DFT results

PBEsol+D3(BJ) run on LaSO (Cmce), (110) surface, 8.0 Å film finished: ionization potential (IP) = 3.82 eV
LDA run on ReAg2Cl6 (R-3) finished: net spin moment = 0.33 μ_B/atom
PBE run on TiPtSi₂ (Pmc2₁, no. 26) (remark: without LO-TO splitting) finished: highest optical phonon frequency at Γ = 445 cm-1
r²SCAN run on HfPdSi (Pnma, no. 62), (010) surface, thickness t = 7.7 Å finished: vacuum work function = 4.39 eV